Calculated properties

formula	symmetry	system	functional	frequency below which phonons contribute 50% of κL [cm-1]	frequency below which phonons contribute 90% of κL [cm-1]
spinel ZnFeCrO4	Imma, orthorhombic	evaluated at temperature T = 300 K	r²SCAN+U	66	190
zincblende magnesium telluride	-	evaluated at temperature T = 300 K	r²SCAN+rVV10	35	74
KPt2Se3	R-3m	at 300 K	r²SCAN+rVV10	27	90
YGeF7	P2_1, monoclinic	evaluated at temperature T = 300 K	r2SCAN	72	300
PtS	P42/m	at 600 K	r2SCAN	59	129
Ba2SrY2Cu2PtO10	C2/m, monoclinic	evaluated at temperature T = 600 K	r2SCAN	55	308
LaOS	Cmce, orthorhombic	evaluated at temperature T = 600 K	r2SCAN	62	303
Ca3Fe2N4	Imm2	at 300 K	r2SCAN	65	192
Na3Ca2BiO6	Fddd	at 300 K	r2SCAN	54	167
InGa2As3	Cc, monoclinic	evaluated at temperature T = 300 K	r²SCAN+rVV10	41	109
MgScMoO4	Imma, orthorhombic	evaluated at temperature T = 300 K	r²SCAN+U	72	158
Mg3PdO2(BO3)2	C2/m	at 600 K	r2SCAN	124	272
In2VTe4	P-3m1, trigonal	evaluated at temperature T = 300 K	r²SCAN+rVV10	33	68
CaAl2SiN4	Pmn21	at 300 K	r2SCAN	97	307
montebrasite (LiAl(PO4)(OH))	-	evaluated at temperature T = 600 K	r2SCAN	101	296
Ba4AlSbO8	Cmmm, orthorhombic	evaluated at temperature T = 600 K	r2SCAN	53	313
Y6Al2SiS14	P3, trigonal	evaluated at temperature T = 600 K	r2SCAN	44	93
Sr3Al3N5	P-1, triclinic	evaluated at temperature T = 600 K	r2SCAN	56	342
ZnCo2S4	Fd-3m, cubic	evaluated at temperature T = 600 K	r2SCAN	72	186
SrAlO(BO3)	Pccn, orthorhombic	evaluated at temperature T = 600 K	r2SCAN	86	772
MgZn2Te3	Cc, monoclinic	evaluated at temperature T = 300 K	r²SCAN+rVV10	28	65
Ba7Ti2Ta4O21	R-3m	at 600 K	r2SCAN	54	319
Ca2CuF6	Cmce, orthorhombic	evaluated at temperature T = 300 K	r2SCAN	62	230
SmEr3S6	P2_1/m, monoclinic	evaluated at temperature T = 300 K	r2SCAN	43	100